DFT results

amorphous phase of In-Ga-Zn-O with 3:2:1 cation stoichiometry, O atom (bonded to 2 In and 2 Ga; 3.63 Å from the defect) at interstitial H (charge -1; as a hydroxyl; nearest metals Ga at 2.4 Å, Ga at 2.5 Å, Zn at 2.5 Å, In at 2.7 Å and In at 2.7 Å)
functional: r2SCAN
remark: not checked against measurements; a learned potential made the glass; it may ionize in a larger cell; metals trap two of the electrons, and in HSE06 such forms are almost never as stable as charge +1; without the cell's charged background, about 0.2 eV higher per unit of positive charge; with the core hole its sign may differ
initial-state O 1s core-level shift (CLS) from the mean O binding energy in the defect-free film: -0.14 eV
initial-state O 1s core-level binding energy shift relative to the same atom in the defect-free structure: 0.01 eV

amorphous phase of In-Ga-Zn-O with 2:1:3 cation stoichiometry, O atom (bonded to 2 In, 1 Ga and 1 Zn; 3.66 Å from the defect) at interstitial H (charge -1; as H on metal; nearest metals Zn at 1.7 Å, Zn at 1.9 Å, Zn at 2.5 Å, Zn at 2.8 Å and Zn at 3.1 Å)
functional: r2SCAN
remark: not checked against measurements; a learned potential made the glass; usually not the lowest form at this charge; includes a lasting rearrangement of the glass; without the cell's charged background, about 0.2 eV higher per unit of positive charge; with the core hole its sign may differ
initial-state O 1s core-level shift (CLS) from the mean O binding energy in the defect-free film: -0.08 eV
initial-state O 1s core-level binding energy shift relative to the same atom in the defect-free structure: -0.13 eV

non-crystalline Ga-Zn oxide of metal composition Ga:Zn = 2:1, O atom (bonded to 2 Ga and 1 Zn; 2.99 Å from the defect) at an O vacancy holding one H (charge +1; as H on metal; the missing O was bonded to 2 Ga and 1 Zn; nearest metals Ga at 1.6 Å, Zn at 1.9 Å, Ga at 2.1 Å, Zn at 3.4 Å and Zn at 3.7 Å)
functional: r2SCAN
remark: not checked against measurements; a learned potential made the glass; without the cell's charged background, about 0.2 eV higher per unit of positive charge; with the core hole its sign may differ
initial-state O 1s core-level shift (CLS) from the mean O binding energy in the defect-free film: 0.22 eV
initial-state O 1s core-level binding energy shift relative to the same atom in the defect-free structure: -0.12 eV

amorphous In-Zn oxide (In:Zn = 5:1), O atom (bonded to 2 In and 1 Zn; 2.58 Å from the defect) at an O vacancy holding two H (charge 0; as two H on metals; the missing O was bonded to 3 In; nearest metals In at 2.0 Å, In at 2.1 Å, In at 2.2 Å, In at 3.3 Å and Zn at 3.3 Å)
functional: r2SCAN
remark: not checked against measurements; a learned potential made the glass; with the core hole its sign may differ
initial-state O 1s core-level shift (CLS) from the mean O binding energy in the defect-free film: -0.52 eV
initial-state O 1s core-level binding energy shift relative to the same atom in the defect-free structure: 0.31 eV

amorphous phase of In-Ga-Zn-O with 4:1:1 cation stoichiometry, O atom (bonded to 2 In and 1 Ga; 3.95 Å from the defect) at an O vacancy with one H 4.1 Å away (charge -1; as H on metal; the missing O was bonded to 3 In and 1 Ga; the metals nearest to the vacant site are In at 1.6 Å, In at 1.7 Å, In at 2.5 Å, In at 3.3 Å and In at 3.4 Å)
functional: r2SCAN
remark: not checked against measurements; a learned potential made the glass; it may ionize in a larger cell; metals trap two of the electrons, and in HSE06 such forms are almost never as stable as charge +1; without the cell's charged background, about 0.2 eV higher per unit of positive charge; with the core hole its sign may differ
initial-state O 1s core-level shift (CLS) from the mean O binding energy in the defect-free film: -0.33 eV
initial-state O 1s core-level binding energy shift relative to the same atom in the defect-free structure: -0.56 eV

non-crystalline Ga-Zn oxide of metal composition Ga:Zn = 1:5, O atom (bonded to 4 Zn; 2.77 Å from the defect) at interstitial H (charge -1; as a hydroxyl; nearest metals Zn at 2.4 Å, Zn at 2.5 Å, Zn at 2.6 Å, Zn at 2.6 Å and Zn at 2.8 Å)
functional: r2SCAN
remark: not checked against measurements; a learned potential made the glass; it may ionize in a larger cell; metals trap two of the electrons, and in HSE06 such forms are almost never as stable as charge +1; includes a lasting rearrangement of the glass; without the cell's charged background, about 0.2 eV higher per unit of positive charge; with the core hole its sign may differ
initial-state O 1s core-level shift (CLS) from the mean O binding energy in the defect-free film: -0.13 eV
initial-state O 1s core-level binding energy shift relative to the same atom in the defect-free structure: -0.13 eV

non-crystalline In-Ga oxide of metal composition In:Ga = 1:2, O atom (bonded to 1 In and 2 Ga; 2.61 Å from the defect) at an O vacancy holding two H (charge 0; as two H on metals; the missing O was bonded to 3 Ga; nearest metals Ga at 1.9 Å, Ga at 2.3 Å, Ga at 2.7 Å, Ga at 3.0 Å and Ga at 3.3 Å)
functional: r2SCAN
remark: not checked against measurements; a learned potential made the glass; includes a lasting rearrangement of the glass; with the core hole its sign may differ
initial-state O 1s core-level shift (CLS) from the mean O binding energy in the defect-free film: -0.82 eV
initial-state O 1s core-level binding energy shift relative to the same atom in the defect-free structure: -0.53 eV

amorphous In-Ga-Zn oxide (In:Ga:Zn = 3:1:2), O atom (of a hydroxyl; neighbours Zn at 1.95 Å (which has 4 O), In at 2.26 Å (5 O), In at 2.47 Å (7 O); H at 0.972 Å; 0.97 Å from the defect) at interstitial H (charge -1; as a hydroxyl; nearest metals Zn at 2.6 Å, In at 2.8 Å, Ga at 2.8 Å, In at 2.8 Å and Zn at 2.9 Å)
functional: r2SCAN
remark: not checked against measurements; a learned potential made the glass; it may ionize in a larger cell; metals trap two of the electrons, and in HSE06 such forms are almost never as stable as charge +1; without the cell's charged background, about 0.2 eV higher per unit of positive charge; with the core hole its sign may differ
initial-state O 1s core-level shift (CLS) from the mean O binding energy in the defect-free film: 0.13 eV
initial-state O 1s core-level binding energy shift relative to the same atom in the defect-free structure: -0.02 eV

non-crystalline In-Ga oxide of metal composition In:Ga = 2:1, O atom (bonded to 2 In and 1 Ga; 2.77 Å from the defect) at an O vacancy (charge +2; the missing O was bonded to 4 In; nearest metals In at 2.3 Å, In at 2.3 Å, In at 2.5 Å, In at 2.7 Å and Ga at 3.8 Å)
functional: r2SCAN
remark: not checked against measurements; a learned potential made the glass; without the cell's charged background, about 0.2 eV higher per unit of positive charge; with the core hole its sign may differ
initial-state O 1s core-level shift (CLS) from the mean O binding energy in the defect-free film: 0.15 eV
initial-state O 1s core-level binding energy shift relative to the same atom in the defect-free structure: 0.48 eV

amorphous phase of In-Ga-Zn-O with 1:4:1 cation stoichiometry, O atom (bonded to 1 In and 3 Zn; 3.38 Å from the defect) at interstitial H (charge -1; as a hydroxyl; nearest metals Ga at 2.5 Å, Zn at 2.5 Å, Ga at 2.5 Å, Ga at 2.5 Å and Ga at 2.7 Å)
functional: r2SCAN
remark: not checked against measurements; a learned potential made the glass; metals trap two of the electrons, and in HSE06 such forms are almost never as stable as charge +1; includes a lasting rearrangement of the glass; without the cell's charged background, about 0.2 eV higher per unit of positive charge; with the core hole its sign may differ
initial-state O 1s core-level shift (CLS) from the mean O binding energy in the defect-free film: -0.33 eV
initial-state O 1s core-level binding energy shift relative to the same atom in the defect-free structure: -0.11 eV

non-crystalline In-Ga oxide of metal composition In:Ga = 1:1, O atom (bonded to 2 In and 2 Ga; 3.17 Å from the defect) at an O vacancy (charge 0; the missing O was bonded to 1 In and 2 Ga; nearest metals Ga at 1.4 Å, In at 1.9 Å, Ga at 2.2 Å, In at 3.6 Å and Ga at 3.7 Å)
functional: r2SCAN
remark: not checked against measurements; a learned potential made the glass; with the core hole its sign may differ
initial-state O 1s core-level shift (CLS) from the mean O binding energy in the defect-free film: 0.40 eV
initial-state O 1s core-level binding energy shift relative to the same atom in the defect-free structure: -0.17 eV

amorphous phase of In-Ga-Zn-O with 4:2:3 cation stoichiometry, O atom (bonded to 3 In; 2.43 Å from the defect) at an O vacancy with one H 2.8 Å away (charge -1; as H on metal; the missing O was bonded to 3 In; the metals nearest to the vacant site are In at 1.9 Å, In at 2.0 Å, In at 2.5 Å, In at 3.1 Å and In at 3.2 Å)
functional: r2SCAN
remark: not checked against measurements; a learned potential made the glass; metals trap two of the electrons, and in HSE06 such forms are almost never as stable as charge +1; without the cell's charged background, about 0.2 eV higher per unit of positive charge; with the core hole its sign may differ
initial-state O 1s core-level shift (CLS) from the mean O binding energy in the defect-free film: 0.19 eV
initial-state O 1s core-level binding energy shift relative to the same atom in the defect-free structure: 0.38 eV

amorphous phase of In-Ga-Zn-O with 3:1:1 cation stoichiometry, O atom (bonded to 2 In, 1 Ga and 1 Zn; 3.99 Å from the defect) at interstitial H (charge -1; as a hydroxyl; nearest metals In at 2.7 Å, In at 2.7 Å, In at 2.7 Å, In at 2.8 Å and Ga at 3.1 Å)
functional: r2SCAN
remark: not checked against measurements; a learned potential made the glass; metals trap two of the electrons, and in HSE06 such forms are almost never as stable as charge +1; includes a lasting rearrangement of the glass; without the cell's charged background, about 0.2 eV higher per unit of positive charge; with the core hole its sign may differ
initial-state O 1s core-level shift (CLS) from the mean O binding energy in the defect-free film: 0.45 eV
initial-state O 1s core-level binding energy shift relative to the same atom in the defect-free structure: 0.13 eV

amorphous phase of In-Ga-Zn-O with 1:2:1 cation stoichiometry, O atom (bonded to 3 In and 1 Zn; 2.81 Å from the defect) at an O vacancy holding two H (charge 0; as two H on metals; the missing O was bonded to 2 Ga and 1 Zn; nearest metals Zn at 1.7 Å, Ga at 1.9 Å, Ga at 2.1 Å, Ga at 3.1 Å and Zn at 3.3 Å)
functional: r2SCAN
remark: not checked against measurements; a learned potential made the glass; with the core hole its sign may differ
initial-state O 1s core-level shift (CLS) from the mean O binding energy in the defect-free film: 0.08 eV
initial-state O 1s core-level binding energy shift relative to the same atom in the defect-free structure: -0.20 eV

non-crystalline Ga-Zn oxide of metal composition Ga:Zn = 1:1, O atom (bonded to 2 Ga and 2 Zn; 3.03 Å from the defect) at an O vacancy holding one H (charge +1; as H on metal; the missing O was bonded to 1 Ga and 2 Zn; nearest metals Zn at 1.6 Å, Zn at 1.9 Å, Ga at 2.8 Å, Ga at 3.2 Å and Ga at 3.4 Å)
functional: r2SCAN
remark: not checked against measurements; a learned potential made the glass; includes a lasting rearrangement of the glass; without the cell's charged background, about 0.2 eV higher per unit of positive charge; with the core hole its sign may differ
initial-state O 1s core-level shift (CLS) from the mean O binding energy in the defect-free film: 0.65 eV
initial-state O 1s core-level binding energy shift relative to the same atom in the defect-free structure: 0.02 eV

non-crystalline In-Zn oxide of metal composition In:Zn = 1:3, O atom (bonded to 4 Zn; 3.19 Å from the defect) at an O vacancy holding two H (charge +2; as one H on metal and a hydroxyl; the missing O was bonded to 4 Zn; nearest metals Zn at 1.9 Å, Zn at 1.9 Å, Zn at 2.1 Å, Zn at 3.2 Å and Zn at 3.4 Å)
functional: r2SCAN
remark: not checked against measurements; a learned potential made the glass; without the cell's charged background, about 0.2 eV higher per unit of positive charge; with the core hole its sign may differ
initial-state O 1s core-level shift (CLS) from the mean O binding energy in the defect-free film: 1.12 eV
initial-state O 1s core-level binding energy shift relative to the same atom in the defect-free structure: 0.94 eV